DFT results

* TiN(111), with a full layer of O in the places of the next N, and H on one O in three, surface O atom (bonded to 3 Ti, and to Al of the adsorbate; 0.1 Å above the adsorbate-free surface's top heavy atom) beside intact adsorbed AlCl3, coverage 1.08 per nm²: r2SCAN+rVV10 (remark: an idealized termination) smallest bonded O–Ti distance 2.12 angstrom, largest bond length d(O–Ti) 2.13 angstrom, r(O_surf–Al_ads) 1.81 angstrom
* fluorinated anatase TiO2(001), with 4.7 terminal F per nm², surface O atom (bonded to 3 Ti; 1.9 Å below the surface's top heavy atom; one of 9 alike): r2SCAN+rVV10 (remark: the real surface's full reconstruction is left out) smallest bonded O–Ti distance 1.95 angstrom, largest bond length d(O–Ti) 1.97 angstrom